Calculated properties

- RbCdIrBr4Cl2 [C2], +3.6% biaxial strain in the (100) plane, other dimensions held: ωB97X calculated band-gap energy 8.35 eV
- NaInSe₂ [C2]: hybrid DFT (HSE06) calculated band-gap energy 1.89 eV